Crystal & Space group & Functional & Electronic density of states near the Fermi level (within about 0.2 eV) [states/eV per atom] \\
\hline
Nb$_2$Ti$_2$CN$_3$ & Imm2 & r2SCAN & 0.392 \\